Computed values

| Crystal | Space group | Case | Theory | Result | experiment |
|---|---|---|---|---|---|
| Y3Ag2Al | P-3m1 | - | r²SCAN | phonon-limited resistivity at 300 K 58 μΩ cm | - |
| BaYPd2Al4 | Amm2, orthorhombic | - | PET-OMAD-S (machine-learned potential) | shear modulus (Hill average) 34.69 GPa; Young's modulus (Hill average) 89.10 GPa; Poisson's ratio (Hill average) 0.284; longitudinal speed of sound in a polycrystal 4.616 km/s; transverse speed of sound in a polycrystal 2.534 km/s; elastic Debye temperature 304.8 K | - |
| InGaS2 | Pmn2_1, orthorhombic | - | DFT-LDA | longitudinal speed of sound in a polycrystal 4.002 km/s; transverse speed of sound in a polycrystal 2.360 km/s; elastic Debye temperature 284.7 K | - |
| YGe3 | Cmcm, orthorhombic | [010] axis strained uniaxially by +1% | optB86b-vdW | density of states within about 0.2 eV of the Fermi level 0.308 states/eV per atom | - |
| Ti2MoAl | P4/mmm, tetragonal | - | r²SCAN | computed band gap 0.0 eV | - |
| tantalum mononitride (TaN) | P-62m, hexagonal | 8 GPa | r²SCAN | lattice constant a 5.158 Å; lattice constant c 2.889 Å; density 14.59 g/cm³; mean distance to the nearest neighbour 2.068 Å; shortest distance from Ta to its first shell of neighbours 2.029 Å; longest distance from Ta to its first shell of neighbours 2.146 Å | TaN (hexagonal, P-62m) at ambient pressure: density 14.1 g/cm³ (directly measured, not X-ray density); TaN (ε, hexagonal, P-62m) at ambient pressure: a = 5.191, c = 2.906 Å |
| rhombohedral alite (C3S) | - | biaxially strained by -1.2% in the (10-10) plane | GGA-PBEsol | computed smallest direct gap 3.253 eV | - |
| AgCuGa2Te3S | Cm, monoclinic | biaxially strained by -1.5% in the (001) plane | HISS | volume 26 Å³/atom | - |